Simulation summary

rhombohedral Sb [R-3m], Cd substituting for Sb, 1 in 32 by GGA-PBEsol => unit-cell parameter a 4.298 Å, lattice parameter c 11.07 Å, average of the 6 shortest interatomic distances from the doping site 3.059 Å, relative variation of the volume per atom -0.827 %
SnSi5C6 [P3m1, trigonal], neutral antisite carbon on the silicon sublattice (C_Si) (site 4 of 5), 48-atom cell, μi = μi(pure element) by MACE-MPA-0+D3(BJ) (machine-learned potential) => ΔEf 4.11 eV
Au2Cu [P-3m1, trigonal], (0001)-oriented surface, slab thickness = 6.6 Å by GGA-PBEsol (remark: doubtful: the k-mesh, or the interpolation on it, may be too coarse) => work function φ 4.89 eV
Sr2PdAu3Ge4 [C222, orthorhombic] by vdW-DF-cx => DOS within ~0.4 eV of EF 0.375 states/eV per atom
1T-SnS2, hafnium-on-tin substitution (Hf_Sn), 1 in every 9 substituted by PBE+D3(BJ) => substitution energy E_sub -2.82 eV
Ni2PAs [C2/m] by r²SCAN (remark: doubtful: it includes the strain energy of another functional's geometry) => formation energy -0.36 eV atom⁻¹
Ge3C [P-6m2], (11-20) surface, 5.4 Å film by r²SCAN => work function φ 4.69 eV
rock-salt NaF, neutral hydrogen in an interstitial position (H_i), supercell of 32 atoms by PW91 => theoretical highest occupied to lowest unoccupied eigenvalue gap 2.547 eV
ordered Ga0.5Al0.5As0.5P0.5 [I212121, orthorhombic] by GFN1-xTB (tight binding) => GH 33.93 GPa, modulus of elasticity (Hill average) 86.80 GPa, excess enthalpy over a mechanical mixture of P-4m2 GaAlAs2 and P-4m2 GaAlP2 -26.94 meV/atom, ν_VRH 0.279, Vickers hardness (empirical model) 5.124 GPa, vL (polycrystal) 5.406 km s⁻¹
W2MoGe2Si4 [Fmm2], neutral Si vacancy (next to 2 Ge, 3 Mo, 3 Si and 2 W), 27-atom cell by GGA-PBEsol => DOS within ~0.4 eV of EF 0.359 states/eV per atom
TiGeO4 [Cmmm, orthorhombic], (010)-oriented surface, slab thickness = 16.3 Å by vdW-DF2 => electron affinity 6.95 eV
Zr6CN3 [R3, rhombohedral], sulfur-on-nitrogen substitution (S_N) (site 3 of 3), 1 in every 9 substituted by RPBE => DOS within ~0.4 eV of EF 0.527 states/eV per atom
MnO [R-3m, rhombohedral], neutral lithium in an interstitial position (Li_i), supercell of 28 atoms by HSEsol (remark: doubtful: the moment doesn't fit the electron count, so bands are partly filled on this k-mesh) => theoretical largest energy gap near the Fermi level 2.483 eV, theoretical highest occupied to lowest unoccupied eigenvalue gap 0.000 eV, M_tot per cell 0.750 Bohr magnetons, largest local magnetic moment (spin contribution) 4.506 Bohr magnetons [experimental value: undoped MnO (Fm-3m): band gap 3.7 eV]
GaSb [I-4m2, tetragonal], (100)-oriented surface, slab thickness = 13.9 Å by RPBE+D3 => DOS within ~0.2 eV of EF 0.437 states/eV per atom
TaNb3C4 [P-6m2], neutral B interstitial, 32-atom cell, from the pure elements by MACE-MPA-0 (machine-learned potential) => ΔEf 1.85 eV
ordered PtSe0.75S1.25, nanosheet by GGA-PBE (remark: doubtful) => electron affinity 4.43 eV